CuAu-ordered Ga2SbAs [P-4m2], +1.6% biaxial strain in the (100) plane, other dimensions held
functional: DFT (PBEsol)
calculated band gap: 0.00 eV
measured: unstrained GaAs0.5Sb0.5 (alloy, F-43m): band gap 0.81 eV

MgCd₂ [Fd-3m]
functional: PET-OMAD-S (machine-learned potential)
lowest optical phonon at the zone centre (negative if imaginary): -34.57 cm⁻¹